Calculations on Th2Co17 (space group R-3m) (transition: Curie) with r²SCAN disordered spins, mean field yield a mean-field Curie temperature from disordered spins of 1926 K.